First-principles data

P in-diffusion at the Si-terminated (10-11) surface of hexagonal MoSi2, P at 1.4 at./nm², from its strongest binding site on the surface to its strongest within 2.15 Å below it by RPBE + harmonic transition-state theory on rescaled rev-vdW-DF2 geometries and vibrations (remark: not checked against measurements; the saddle leads to a state with a displaced host atom) => common logarithm of the first-order rate constant (s⁻¹) at 200 °C -35.5, common logarithm of the first-order rate constant (s⁻¹) at 300 °C -27.2, common logarithm of the first-order rate constant (s⁻¹) at 400 °C -21.3
inward diffusion of carbon at the Al-terminated (110) face of γ-TiAl, indices of the four-atom cell, 1.5 C atoms/nm², from its most stable site up to 2.15 Å deep to that 2.15 to 5 Å deep by BEEF-vdW + harmonic transition-state theory on rescaled rev-vdW-DF2 geometries and vibrations (remark: not checked against measurements; a whole plane shifted sideways, so it may depend on the slab's size) => common logarithm of the first-order rate constant (s⁻¹) at 200 °C -13.1, common logarithm of the first-order rate constant (s⁻¹) at 300 °C -8.5, common logarithm of the first-order rate constant (s⁻¹) at 400 °C -5.2